Simulation summary

According to PBE, β-SiC has a relative energy E_rel (reference: R3m structure) of 0.12 meV atom⁻¹.